Task: estimate the r2SCAN meta-GGA result for VTcN (space group #129).
Answer: heat of formation -0.85 eV atom⁻¹